First-principles data

Calculations on BaCaHgP2 (space group Cmc21) with HSE06 hybrid DFT yield a calculated band gap E_g of 1.18 eV.